Calculated properties

We ran DFT (r2SCAN) on the (101̄4) rhombohedral Ti₃ON surface in R3c and found that its surface energy γ is 2.19 J/m^2.
When the (101̄0) trigonal Cd₃Te₂Se surface in P3m1 is calculated with r2SCAN+rVV10, the surface energy γ is 0.51 J/m^2.
When the (1 1 2) D022 Al₃Ta surface is calculated with DFT (r2SCAN), the surface energy γ is 1.80 J/m^2.
When the (1 1 0) orthorhombic CoHf₅ surface in Cmcm (non-spin-polarized) is calculated with DFT (r2SCAN), the surface energy γ is 1.97 J/m^2.
We ran r2SCAN+rVV10 on the (1 2 1) orthorhombic POBr₃ surface in Pnma and found that its surface energy γ is 0.13 J/m^2.
We ran DFT (r2SCAN) on the (1 0 1) tetragonal Ti₂Ca₂SrO₇ surface in I4/mmm and found that its surface energy γ is 1.14 J/m^2.
When the (1 0 0) orthorhombic FeNdO₃ surface in Pnma is calculated with r2SCAN+U, the surface energy γ is 1.31 J/m^2.
We ran r2SCAN+rVV10 on the (1 1 0) cubic SnCsCl₃ surface in Pm3̄m and found that its surface energy γ is 0.12 J/m^2.